Computed values

cubic cadmium(II) telluride, -1% biaxial strain parallel to (110); DFT-LDA; energy relative to the unstrained cell 1.484 meV/atom; mean in-plane stress, positive in tension -0.708 GPa
SnSiGe2 (P-4m2, tetragonal), -0.75% biaxial strain parallel to (001); PET-OMat-S (machine-learned potential); energy relative to the unstrained cell 0.859 meV/atom; mean in-plane stress, positive in tension -0.712 GPa
Y2ScInN4 (Pmm2), -2.4% uniaxial strain along [001]; r²SCAN; energy relative to the unstrained cell 8.061 meV/atom; uniaxial stress, positive in tension -7.984 GPa
SiSn (P63mc), -0.5% biaxial strain in the (0001) plane; r2SCAN+D3(BJ)+SOC; energy relative to the unstrained cell 0.662 meV/atom; mean in-plane stress, positive in tension -0.796 GPa
WZ indium monophosphide, ε_[1-100] = +1.5%, uniaxial; r²SCAN; energy relative to the unstrained cell 1.688 meV/atom; uniaxial stress, positive in tension 1.416 GPa
Al3As2Sb (Imm2, orthorhombic), +4.5% (010) biaxial strain, out-of-plane dimension fixed; r²SCAN; energy relative to the unstrained cell 47.48 meV/atom; mean in-plane stress, positive in tension 6.163 GPa
YAl2 (yttrium dialuminide) (P6/mmm, hexagonal), +1% biaxial strain parallel to (0001); DFT-LDA (remark: doubtful); energy relative to the unstrained cell 2.135 meV/atom
SiO2 (Ibam), -2.4% biaxial strain in the (010) plane; PET-OMat-S (machine-learned potential); energy relative to the unstrained cell 4.012 meV/atom; mean in-plane stress, positive in tension -2.049 GPa
SrPtTeO6 (P312), -3% biaxial strain in the (0001) plane; MACE-MPA-0 (machine-learned potential); energy relative to the unstrained cell 20.34 meV/atom; mean in-plane stress, positive in tension -7.620 GPa
Be4SO3 (Amm2, orthorhombic), +2% (001) biaxial strain, out-of-plane dimension fixed; optB86b-vdW; energy relative to the unstrained cell 7.511 meV/atom; mean in-plane stress, positive in tension 6.774 GPa
NbAs2 (niobium diarsenide) (C2/m, monoclinic), +3% biaxial strain parallel to (100); rev-vdW-DF2; energy relative to the unstrained cell 23.07 meV/atom; mean in-plane stress, positive in tension 6.359 GPa
Cd2Zn4SeS5 (P1, triclinic), ε_[001] = +3%, uniaxial; Stillinger-Weber (force field); energy relative to the unstrained cell 5.455 meV/atom; uniaxial stress, positive in tension 2.724 GPa